Computed values

Within r2SCAN, interstitial H next to interstitial H in wurtzite ZnO [P63mc] (charge 0, C3v symmetry, local vibrational mode: the 3rd highest of 3, mainly a rattling of the whole H2 molecule) is found to have a harmonic wavenumber of 727 cm-1.